Simulation summary

Compound, Space group, Case, Theory, Remark, First plasmon energy Ep (best-conducting or mean polarisation) [eV]
YHf2B6, "P6/mmm, no. 191", -, "r2SCAN, for the best-conducting or the mean polarisation", above a zero of ε1 at 1.22 eV that is too damped to count, 20.56
PdTe4, "Pmna, no. 53", -, "r2SCAN, for the best-conducting or the mean polarisation", above a zero of ε1 at 0.81 eV that is too damped to count, 17.42
MgNi2Sn, "Fm-3m, no. 225", -, "r2SCAN, for the best-conducting or the mean polarisation", above a zero of ε1 at 1.72 eV that is too damped to count, 15.17
Zr3GaO, "Cmcm, no. 63", -, "r2SCAN, for the best-conducting or the mean polarisation", above a zero of ε1 at 1.61 eV that is too damped to count, 7.09
NdCo2Ge2, "I4/mmm, no. 139", -, "r2SCAN+rVV10, for the best-conducting or the mean polarisation", above a zero of ε1 at 1.64 eV that is too damped to count, 16.29
Ca3Au4, "R-3, no. 148", -, "r2SCAN+rVV10, for the best-conducting or the mean polarisation", above a zero of ε1 at 3.86 eV that is too damped to count, 10.94
PtBi2, P31m, -, "r2SCAN, for the best-conducting or the mean polarisation", above a zero of ε1 at 0.68 eV that is too damped to count, 12.09
TiNiGa, "P-62m, no. 189", -, "r2SCAN, for the best-conducting or the mean polarisation", above a zero of ε1 at 0.60 eV that is too damped to count, 15.63
Y2Fe3Al, R-3m, -, "r2SCAN, for the best-conducting or the mean polarisation", above a zero of ε1 at 0.31 eV that is too damped to count, 15.10
Mn3Al2B2, P2/m, "wavelength: 532, thickness: 10", "r2SCAN, for the best-conducting or the mean polarisation", above a zero of ε1 at 2.18 eV that is too damped to count, 20.98
Ca2Ni7, "R-3m, no. 166", -, "r2SCAN, for the best-conducting or the mean polarisation", -, 9.30
NbVInC, "P-3m1, no. 164", "wavelength: 633, thickness: 10", "PBEsol, for the best-conducting or the mean polarisation", above a zero of ε1 at 0.80 eV that is too damped to count, 16.89
La11Mg9Co4, "Cmmm, no. 65", -, "r2SCAN, for the best-conducting or the mean polarisation", -, 11.04
TiPt4Zn3, "Pmma, no. 51", -, "r2SCAN, for the best-conducting or the mean polarisation", above a zero of ε1 at 0.64 eV that is too damped to count, 13.29
LiCaPd, "Pnma, no. 62", -, "r2SCAN, for the best-conducting or the mean polarisation", -, 9.06
Sc4SiS2, "Cmcm, no. 63", -, "r2SCAN, for the best-conducting or the mean polarisation", above a zero of ε1 at 1.81 eV that is too damped to count, 17.56
BaIrIn4, "Pmma, no. 51", -, "r2SCAN, for the best-conducting or the mean polarisation", above a zero of ε1 at 0.83 eV that is too damped to count, 11.67
Zr6C5, C2/m, -, "r2SCAN, for the best-conducting or the mean polarisation", above a zero of ε1 at 0.92 eV that is too damped to count, 19.64
Ti4GaC3, P63/mmc, -, "r2SCAN, for the best-conducting or the mean polarisation", above a zero of ε1 at 0.88 eV that is too damped to count, 12.31
La2YC6, "C2/m, no. 12", -, "r2SCAN, for the best-conducting or the mean polarisation", -, 2.91
NiSi2, Fm-3m, -, "r2SCAN, for the best-conducting or the mean polarisation", above a zero of ε1 at 1.45 eV that is too damped to count, 20.04
Zr3P, "P42/n, no. 86", -, "r2SCAN, for the best-conducting or the mean polarisation", above a zero of ε1 at 3.49 eV that is too damped to count, 17.95
Zr3Cu2Zn, "Fd-3m, no. 227", -, "r2SCAN, for the best-conducting or the mean polarisation", -, 15.66
Hf3GaN, "Cmcm, no. 63", -, "r2SCAN, for the best-conducting or the mean polarisation", above a zero of ε1 at 1.60 eV that is too damped to count, 16.81